Calculated properties

| Formula | System | Method | Remark | Base-10 logarithm of the per-site net rate in s⁻¹ at 150 °C, assuming no competing reactions | Base-10 logarithm of the per-site net rate in s⁻¹ at 250 °C, assuming no competing reactions | Base-10 logarithm of the per-site net rate in s⁻¹ at 350 °C, assuming no competing reactions |
|---|---|---|---|---|---|---|
| OH-terminated amorphous HfO2 (6.7 OH nm⁻²) | reaction HfCl4 → HfCl3* + Cl* at a full inhibitor layer of trimethoxy(phenyl)silane (bound by SiPh(OMe)3 + H* → SiC8H11O2* + CH4O; 2.5 per nm²), supercell area 1.19 nm², p_gas = 10 Pa | transition-state theory on r²SCAN+rVV10 | not checked against measurements; an unconfirmed saddle; one patch of a glass that a learned potential made; the product can fall back, so it assumes a further step that takes 1 s; with estimated vibrations | -20.4 | -19.1 | -18.2 |